Calculated properties

Q: What does r2SCAN meta-GGA give for Al1 Sn1 Ta6 (space group Pm-3)?
A: The computed E_gap is 0.00 eV.